Simulation summary

r²SCAN run on CaRhBi (Pnma), (100) surface plane, 3.6-Å-thick slab finished: electron affinity = 3.33 eV
r²SCAN run on BeCdO₂ (I-42d), (110) surface plane, 6.5-Å-thick slab finished: electron affinity = 3.84 eV
r²SCAN+D4 run on KLiO (Cmce), (010) surface plane, 9.5-Å-thick slab finished: electron affinity = 1.85 eV
r²SCAN+D4 run on Bi2S2Se (R-3m), sheet, 1 layer finished: electron affinity = 5.18 eV
HISS run on PbSn₂S₂Se (Cmc2₁), (001) surface plane, 8.8-Å-thick slab finished: electron affinity = 3.51 eV
LDA run on SnS₂, sheet finished: electron affinity = 5.44 eV
LDA run on LaBrI₂ (Cmcm), sheet, 1-layer finished: electron affinity = 4.02 eV
HSE run on LiScSi₂O₆ (C2/c), (001) surface plane, 10.1-Å-thick slab finished: electron affinity = 2.18 eV
HSE run on Fr₂RbNbTe₄ (I-42m), (100) surface plane, 9.2-Å-thick slab (remark: doubtful: the cells may differ in a second way, such as a distortion that only some of them made, so their differences needn't come from the stated change) finished: electron affinity = 3.27 eV
LDA run on BiNbO₄ (C2/c), (010) surface plane, 11.2-Å-thick slab finished: electron affinity = 5.02 eV
MS2 run on WSe₂, sheet finished: electron affinity = 3.72 eV
HSE run on AlNbO4 (P2/c), (001) surface, 7.3 Å film finished: electron affinity = 3.37 eV